Calculated properties

crystal  space group  system  method  remark  result
cubic In1 P1  F-43m, no. 216  Ti_In at the P core of the 30° Shockley partial dislocation, Burgers vector 1/6⟨112⟩, line along ⟨110⟩, glide plane (111), core structure: glide set, with its core atoms paired along the line, one defect per 16.7 Å of line  r2SCAN  not checked against measurements  charge transition level ε(+1/0) at the dislocation core, relative to the bulk VBM 0.60 eV; (+1/0) transition level above the bulk valence band maximum for the defect in bulk material 0.66 eV
cubic Si  Fd-3m, no. 227  substitutional Ir on the Si site at a perfect 60° dislocation, Burgers vector 1/2⟨110⟩, line along ⟨110⟩, glide plane (111), core structure: glide set, with a 5/7 ring and its core atoms paired along the line, one defect per 15.4 Å of line  r2SCAN  not checked against measurements  charge transition level ε(0/-1) at the dislocation core, relative to the bulk VBM 0.30 eV; (+1/0) transition level above the bulk valence band maximum for the defect in bulk material 0.45 eV; (0/-1) transition level above the bulk valence band maximum for the defect in bulk material 0.76 eV
cubic Al1 Sb1  F-43m, no. 216  missing antimony atom in the antimony-terminated core of the 30° Shockley partial, Burgers vector 1/6⟨112⟩, line along ⟨110⟩, glide plane (111), core structure: glide set, with its core atoms paired along the line, one defect per 17.5 Å of line  r2SCAN  not checked against measurements  (+1/-1) transition level above the bulk valence band maximum for the defect in bulk material 0.50 eV; (-1/-3) transition level above the bulk valence band maximum for the defect in bulk material 0.97 eV